rev-vdW-DF2 run on cyclo[CH2CH2CH2CH2CH2CH2] adsorbate on Si-terminated C49-TiSi2(021), Miller indices for a < c < b finished: length of the C–C bond in the adsorbed state = 1.53 Å